First-principles data

CuNpCsS3 [Cmcm], +2% uniaxial strain along [010]
functional: HSE06
remark: doubtful
theoretical band gap: 1.87 eV